DFT results

Calculations on S on O's site near the interface of amorphous HfO2 on monolayer WS2 (3.0 Å into the amorphous HfO2 from interface 1, at a site bonded to 3 Hf) with TASK (remark: one site in one model; includes a wider rearrangement of the stack; not converged with the cell's size; the same calculation in HSE06 missed its lab check) yield a +4/0 transition energy above the valence-band top of single-layer WS₂ of 0.72 eV.